First-principles data

decomposition of surface-bound CH3CHCH2 to surface-bound CH3CHCH and hydrogen adatom on W(110) by optB88-vdW//rev-vdW-DF2 (remark: not checked against measurements) → surface reaction energy ΔE, each adsorbate in its own cell -0.64 eV